niobium monoxide [#221] (partner: Ag(001), face: (1 0 0)) was studied in r²SCAN, where its r2SCAN work of adhesion to Ag(001) equals 2.23 J/m2.